Calculated properties

the aqueous cleavage of the Si-N bond of Si(NH2)3-N(CH3)SiH3 (a cluster model of SiCN) by H3PO4 (3 further explicit waters, etchant at 1 mol/L, associative path) was studied in PBE0-D3(BJ)/SMD//B3LYP-D4 (remark: this method missed its lab check), where its ΔG(separated reactants → adduct IM3) at 25 °C equals -58.2 kJ mol⁻¹, its relative Gibbs energy of TS4 (Si-N bond breaking, 25 °C, separated reactants set to zero) equals -38.8 kJ mol⁻¹ and its ΔGPC relative to isolated reactants (T = 25 °C) equals -66.5 kJ mol⁻¹.
Within HSE06, an Os interstitial defect in diamond cubic Si (space group Fd3̄m) (charge 0, spin 1, about Td symmetry, nucleus: Si with 4 Si at 2.35 to 2.36 Å, 4.51 Å from the atom with the most spin, mean of 12 alike) is found to have a local spin population from Voronoi analysis of 0.015 electrons, a net s-electron spin within the atom's projector augmented-wave sphere of 0.003 electrons and a p-orbital spin population in the atom's PAW sphere of 0.005 electrons.